According to HSE06, the Ba–N complex (Ba(Hf)–N(O)) in monoclinic hafnium dioxide (P21/c) (global-minimum configuration found for each charge state) (remark: the supercell may bias an open shell's anisotropy; not checked against measurements) has a change in defect formation energy at -1.5% volumetric strain under hydrostatic deformation, charge state +2, Fermi level at the VBM of 286 meV, a change in defect formation energy at +1.5% volumetric strain under hydrostatic deformation, charge state +2, Fermi level at the VBM of -308 meV, a strain-induced shift in formation energy under -2% in-plane biaxial strain on (001), q = +2, E_F = E_VBM of 487 meV, a strain-induced shift in formation energy under +2% in-plane biaxial strain on (001), q = +2, E_F = E_VBM of -685 meV, a formation energy relative to the unstrained crystal at -1% strain under [100] uniaxial stress, charge +2, Fermi energy at the valence band edge of 56 meV and a formation energy relative to the unstrained crystal at +1% strain under [100] uniaxial stress, charge +2, Fermi energy at the valence band edge of -73 meV.
According to r2SCAN+rVV10, diamond(111), with one H on each top C atom, after adsorbing 4.6 H per nm² (surface unit cell of 0.88 nm²) (remark: a rebuilt layer, which a real surface needn't reach; from a provisional projection) has an initial-state average ICOHP of the back bonds to C left unbroken, for surface C that gains 1 added H neighbors of -10.73 eV and a mean ICOHP per intact C–C back bond in the modified surface, surface C carrying 1 added H of -11.00 eV.
At the r2SCAN+rVV10 level, wurtzite-type GaN with calcium substituted on 16.7% and zirconium on 16.7% of the cation sites ((0001) film, ε_xx = ε_yy = 0%, single SQS cell (Ga32Ca8Zr8N48)) shows a mean in-plane Born effective charge of Ga (plane normal to c) of 2.73 e, an average Born effective charge of Ga, ∥ c of 2.81 e, a mean in-plane Born effective charge of Ca (plane normal to c) of 2.20 e, an average Born effective charge of Ca, ∥ c of 2.31 e, a mean in-plane Born effective charge of Zr (plane normal to c) of 3.81 e and an average Born effective charge of Zr, ∥ c of 4.11 e.
According to r2SCAN+rVV10, a surface Si atom (bonded to 4 Ni and Si, and to O of the adsorbate; level with the adsorbate-free surface's top heavy atom) beside intact adsorbed Si(OEt)4 on pristine NiSi(010) in the Pnma setting with b as the smallest lattice parameter (0.44 nm⁻² coverage) (remark: the thin slab distorts; the surface is metastable, as it has a lower form) has a shortest Si–Ni bond of 2.26 Å, a maximum Si–Ni bond length of 2.37 Å, a d_Si-Si of 2.46 Å and a d(Si–O_ads) of 1.95 Å.
According to HSE06, a single oxygen vacancy co-decorated with H and F near the amorphous SiO2/amorphous InGaZnO4 heterointerface (z = 1.6 Å into amorphous SiO2, with z = 0 at interface 1) (remark: one site in one model; includes a wider rearrangement of the stack; not checked against measurements) has a passivation energy relative to free H and F atoms (positive for binding), charge state +2 unchanged of 8.48 eV, a binding energy (positive if bound) relative to free H and F atoms, Fermi level at the VBM of amorphous InGaZnO4 of 8.48 eV, a H+F co-passivation binding energy relative to one free atom of each (positive if bound), Fermi level at the center of the amorphous InGaZnO4 bandgap of 8.48 eV and an E_b relative to isolated H and F atoms, one each (E_b > 0 if bound), E_F at the conduction band minimum of a-InGaZnO4 of 8.48 eV.
According to r2SCAN+rVV10, the band of the symmetric N-H stretch of weakly hydrogen-bonded NH2 bonded to Si (4 modes per cell) at the reacting site before the step Ru(chd)(CO)3 → Ru(chd)(CO)2* + CO (chd = 1,3-cyclohexadiene) on β-Si3N4(0001) with 6.0 NH2 and 6.0 NH per nm² (1.5 nm² cell) (remark: such values missed their lab check in r2SCAN+rVV10) has an intensity-weighted harmonic frequency ΣI_iω_i/ΣI_i of 3498 1/cm and a harmonic freq. (deuterated, H → D) of 2529 1/cm.
At the r2SCAN level, a Ga atom (with a share of the trapped electrons; neighbours O at 1.83, 1.89 and 1.91 Å; nearest metal Ga at 2.44 Å; 1.66 Å from the defect) at an O vacancy (charge 0; the missing O was bonded to 2 In and 2 Ga; nearest metals Ga at 1.7 Å, Ga at 1.8 Å, In at 2.0 Å, In at 2.4 Å and In at 3.5 Å) in amorphous In-Ga-Zn oxide (In:Ga:Zn = 3:2:1) (remark: not checked against measurements; a learned potential made the glass; includes a lasting rearrangement of the glass; with the core hole its sign may differ) shows an initial-state ΔBE(Ga 1s) vs. the Ga mean in the defect-free film of 0.23 eV and a ΔE_B(Ga 1s, initial state) with respect to the same site in the defect-free cell of 0.11 eV.
At the HSE06 ΔSCF on r2SCAN+rVV10 geometries level, a surface Al atom (bonded to 2 O, and to F and C of the adsorbate; 0.1 Å above the adsorbate-free surface's top heavy atom) beside reacted CF2 (split into CF (on Al and O) and F (on Al)) on bare a-Al2O3 (0.90 nm⁻² coverage) (remark: its lab check passed, but had no case like this; one small patch, and a learned potential made the glass; other products may be lower) shows an Al 2p3/2 binding energy shift relative to the substrate peak of -0.48 eV.
According to r2SCAN, substitutional W on Al sites at the Al3Sc(111)/TaN(0001) interface (WC-type TaN, Ta-terminated) (substituting for Al 1.1 Å from the interface plane, one solute atom per 0.87 nm², matched at 1:4 surface cells, rotated by 0°, TaN strained by -1.6% and -1.6%) (remark: not checked against measurements; an idealized interface, with no sites tried inside the TaN) has a solute segregation energy, referenced to a substitutional site in bulk Al3Sc (negative values favour segregation) of 0.03 eV.
At the PBEsol ΔSCF on r2SCAN+rVV10 geometries level, a P atom (in ClP; bonded to Cl, and to 2 O of the surface) of the adsorbed product of the step O-H* + O-PCl2* → (O)2PCl* + HCl (earlier: PCl3 binds at O-H and loses Cl as HCl) on amorphous SiO2 with 4.1 OH per nm² (coverage 0.69 per nm²) (remark: its lab check passed, but had no case like this; one small patch, and a learned potential made the glass; the surface is metastable, as it has a lower form; the product may have lower forms) shows an E_B(P 2p3/2) (adsorbate-free surface E_vac = 0, calibrated to one experimental line) of 139.09 eV.
According to HSE06 on r2SCAN geometries, diamond-cubic Si (Fd-3m) with 3.12% of its atoms replaced by Zn (1.5×10²¹ cm⁻³) (periodic charge-neutral doping, pristine r2SCAN lattice constants, SOC not included) (remark: not checked against measurements; unreliable, as the coarse k-mesh may polarize the carriers falsely) has a net magnetic moment per dopant of 2 μ_B, a spin magnetic moment at the Zn site of 0.18 μ_B and a magnetic moment on the atoms neighboring Zn of 0.40 μ_B.
At the r2SCAN on r2SCAN+rVV10 geometries level, a surface Al atom (bonded to 3 N, and to Br of the adsorbate; 1.8 Å below the adsorbate-free surface's top heavy atom) beside intact adsorbed HBr on AlN (0001) face with adsorbed fluorine (F/top-layer Al atomic ratio = 0.75) (1.00 nm⁻² coverage) (remark: the slab has an unscreened polarization field; at best metastable, as a reacted form is lower; a bond of the surface opens) shows a ground-state q_Bader(Al) of 2.38 e and an atoms-in-molecules (AIM) charge on Al with the core vacancy present and its charge counted of 2.54 e.
At the r2SCAN ΔSCF on r2SCAN+rVV10 geometries level, a C atom (bonded to 3 H and N; one of 4 alike) of intact adsorbed Zr(NEtMe)4 on clean cubic TaN(100) in a distorted geometry (0.65 nm⁻² coverage) (remark: not checked against measurements; the thin slab distorts; the surface is metastable, as it has a lower form; the slab is probably too thin, so it may be 0.4 eV off; the hole is probably overscreened in this small cell) shows a core-level C 1s binding-energy shift (relative to C bonded to 3 H and N in gaseous Zr(NEtMe)4, a mean over 4 such atoms, after adding the adsorbate-free surface's work function) of -1.07 eV and a final-state (screening) part of the C 1s shift (relative to C bonded to 3 H and N in gaseous Zr(NEtMe)4, a mean over 4 such atoms, after adding the adsorbate-free surface's work function) of -1.96 eV.
At the HSE06 level, interstitial O in amorphous InGaZnO4 (mean over 3 sites with 2 In + 1 Ga around the defect's anion) (remark: a learned potential made the glass; not checked against measurements; it may sooner change its charge at some sites; a lower hop is often missed) shows a lowest single-hop barrier (charge -2, the spare oxide ion moves on) of 0.99 eV.
At the HSE06 on r2SCAN+rVV10 geometries level, wurtzite GaN containing 8.33 at.% indium relative to total cations ((0001) film with ε_xx = ε_yy = -1% in the film plane, one Ga44In4N48 SQS supercell, all dipoles reversed together via the layered hexagonal structure) (remark: not checked against measurements) shows a ferroelectric switching barrier of 613.9 meV per formula unit.
At the B3LYP-D4/C-PCM level, the second transition state in the aqueous oxidation of the Si-H bond of Si(OSiH3)2(SiH3)-H (a cluster model of silicon's native oxide) by H2O2 with F⁻ (3 further explicit waters, etchant at 1 mol/L, its parts already together, multistep oxidation; at this point: H-O forms, Si-H breaks, O-O breaks and H transfer) shows a Si–H(leaving group) distance of 1.590 Å and an unsigned wavenumber of the imaginary mode of 656 1/cm.